Computed values

| formula | space group | method | volume per atom [Å^3/atom] |
|---|---|---|---|
| SiGe₃ | No. 156 | PBEsol | 22.0 |
| Ba₂AsTaO₆ | No. 225 | PBE | 14.6 |